First-principles data

r2SCAN on HSE06 geometries gives the point defect Tc_i in diamond cubic silicon (charge 0, spin 1/2, about D2d symmetry, nucleus: Si with 4 Si at 2.36 Å, 5.93 Å from the atom with the most spin, mean of 8 alike) (remark: sensitive to the k-mesh; the isotropic part lacks core polarization) an isotropic hyperfine interaction with the ²⁹Si nucleus of -9.65 MHz and an anisotropic ²⁹Si hyperfine constant b (A∥ = a + 2b) of -0.64 MHz.